Calculated properties

[PBEsol ΔSCF on r2SCAN+rVV10 geometries] Si0.5Ge0.5(100)-(2×1), with one H on each dimer atom, surface Si atom (bonded to 3 Ge, and to B of the adsorbate; level with the adsorbate-free surface's top heavy atom) beside the adsorbed product of the step Si-H* + BCl3 → Si-BCl2* + HCl, coverage 0.82 per nm² (remark: its lab check passed, but had no case like this; one random arrangement of the alloy; the product may have lower forms): core-level Si 2p3/2 binding energy (from the vacuum level of the adsorbate-free surface, calibrated to one measured line) = 104.04 eV, core-level Si 2p3/2 binding-energy shift (relative to the substrate's own line) = -0.04 eV
[r2SCAN ΔSCF on r2SCAN+rVV10 geometries] bare 2×2 adatom–rest-atom reconstructed (111) face of Si, surface Si atom (bonded to 3 Si, and to Zr of the adsorbate; 1.1 Å below the adsorbate-free surface's top heavy atom) beside reacted ZrCl4 (split into Cl3Zr (on Si) and Cl (on Si)), surface concentration Γ = 0.65 nm⁻² (remark: its lab check passed, but had no case like this; the real surface's full reconstruction is left out; other products may be lower): core-level Si 2p3/2 binding energy (from the vacuum level of the adsorbate-free surface, calibrated to one measured line) = 103.89 eV, core-level Si 2p3/2 binding-energy shift (relative to the substrate's own line) = -0.19 eV, initial-state part of the Si 2p3/2 shift (relative to the substrate's own line) = -0.11 eV, final-state (screening) part of the Si 2p3/2 shift (relative to the substrate's own line) = -0.08 eV
[HSE06 ΔSCF on r2SCAN+rVV10 geometries] hydroxylated m-ZrO2(-111) at a bridging OH coverage of 4.5 nm⁻², Si atom (bonded to C and 2 Cl, and to 2 O of the surface) of intact adsorbed Si(nPr)Cl3, surface concentration Γ = 0.75 nm⁻² (remark: its lab check passed, but had no case like this; partly dissociated, with a bond stretched by over 18%; at best metastable, as a reacted form is lower; a bond of the surface opens): core-level Si 2p3/2 binding energy (from the vacuum level of the adsorbate-free surface, calibrated to one measured line) = 107.18 eV
[r2SCAN ΔSCF on r2SCAN+rVV10 geometries] α-quartz SiO2(0001) surface at a geminal hydroxyl coverage of 9.7 nm⁻², Si atom (in Cl5Si2; bonded to 3 Cl and Si) of the adsorbed product of the step O-H* + Si2Cl6 → O-Si(SiCl3)Cl2* + HCl (SiCl3 = trichlorosilyl), surface concentration Γ = 0.70 nm⁻² (remark: its lab check passed, but had no case like this; the product may have lower forms): core-level Si 2p3/2 binding energy (from the vacuum level of the adsorbate-free surface, calibrated to one measured line) = 108.63 eV, core-level Si 2p3/2 binding-energy shift (relative to the substrate's own line) = -0.06 eV, initial-state part of the Si 2p3/2 shift (relative to the substrate's own line) = 0.63 eV, final-state (screening) part of the Si 2p3/2 shift (relative to the substrate's own line) = -0.69 eV